DFT results

NbVO5 (Pmn21); GGA-PBEsol; effective mass of electrons 1.83 m0